Computed values

| compound | space group | system | functional | remark | result |
|---|---|---|---|---|---|
| δ′-Ti2N | I41/amd | Si substituting for Ti, 12.5% Si | rev-vdW-DF2 | - | density of states within about 0.4 eV of the Fermi level 0.536 states/eV per atom |
| BaGaBO3F2 | P63/m | Na substituting for Ba, 1 in 6 | BLYP | - | net spin moment of the cell 0.999 μB; largest spin moment on one atom 0.094 μB |
| monoclinic ordered Sn₀.₅Ge₀.₅S₀.₅Se₁.₅ | C2/m, #12 | neutral point defect Sn_S, 24-atom cell, from the pure elements | rVV10 | doubtful: it relaxed to a cell whose proportions differ from the given one's by over 8% | formation energy -0.01 eV |
| HfZr2N | Immm | (010) surface, 6.6 Å film | hybrid DFT (HSE06) | - | work function 3.39 eV |